First-principles data

HSE06 run on Pt₃Pd₃GeSi₂ (space group P3, no. 143), V(Pt)[0] center, supercell of 27 atoms finished: density of states N(E) averaged over approximately E_F ± 0.4 eV = 0.181 states/eV per atom
TASK run on SbSeCl (space group P3m1) finished: calculated lowest direct band-gap energy E_dir = 1.722 eV